When YAg2SnS4 (yttrium silver tin sulfide) [I-4m2, no. 119] is calculated with r2SCAN, the permittivity at 633 nm (ε1) is 7.7 and the permittivity at 633 nm (ε2) is 2.1. We ran r2SCAN+rVV10 on Sr2IrP (strontium iridium phosphide) [P21/m, no. 11] and found that its permittivity at 633 nm (ε1) is 6.2 and its permittivity at 633 nm (ε2) is 9.7. When La2Ni3AgSb4 (lanthanum nickel silver antimonide) [P-4m2, no. 115] is calculated with r2SCAN, the permittivity at 633 nm (ε1) is 1.6 and the permittivity at 633 nm (ε2) is 19. When Ba2Pd intermetallic [Pnnm, no. 58] is calculated with r2SCAN, the permittivity at 633 nm (ε1) is -5.8 and the permittivity at 633 nm (ε2) is 7.8.